Simulation summary

[r²SCAN+rVV10] InScSb2Te6 (No. 160) (remark: without LO-TO splitting): highest zone-center phonon frequency = 234 cm-1
[r2SCAN] AgYSe2 (No. 5): volume = 25 Å³/atom
[optB88-vdW] gamma-TiCu (P4/nmm), +3% biaxial strain in the (110) plane, other dimensions held: calculated band gap = 0.0 eV
[r2SCAN] Mg3HgS3Te (Pmm2): lowest optical phonon at the zone centre (negative if imaginary) = 21.07 cm⁻¹
[HSE06] TaRhPt (P63/mmc): bulk modulus = 278 GPa
[LDA] AlAg2 (No. 15): calculated band gap = 0.0 eV
[PET-MAD-S 1.6 (machine-learned potential)] SnCdK2Br6 (No. 146): lowest optical phonon at the zone centre (negative if imaginary) = 32.29 cm⁻¹
[HSE06] AcLa2Na3Te6 (No. 12): calculated band gap = 2.2 eV